{"compound": "TiO2(B)", "system": "(100)-oriented surface, slab thickness = 11.7 Å", "method": "BLYP", "CBM depth below vacuum [eV]": 4.3, "observed": "TiO2 (phase not stated): electron affinity = 4.1 eV (from conduction band minimum versus vacuum)"}